With GGA-PBEsol, we obtain for Al<sub>4</sub>HgAs<sub>4</sub>Se in R3m, #160 a formation enthalpy of -0.39 eV per atom. With MACE-MPA-0 (machine-learned potential), we obtain for Ti2CoPd in P4/mmm an incompressibility of 133 GPa.